DFT results

According to r2SCAN, Co3InN [Pm-3m] has a magnetic moment per atom of 0.7 Bohr magnetons per atom.
According to r2SCAN, B2 nickel monosilicide [Pm3̄m, cubic] has a magnetic moment per atom of 0.0 Bohr magnetons per atom.
According to r2SCAN, tetragonal Tb₅AgTl₄ [P4/mmm, tetragonal] (remark: 4f moments left out; the magnetic order is undecided) has a magnetic moment per atom of 0.0 Bohr magnetons per atom.
At the HSEsol level, orthorhombic Hg₂ZnS₃ [Cmc2₁, orthorhombic] shows a magnetic moment per atom of 0.0 Bohr magnetons per atom.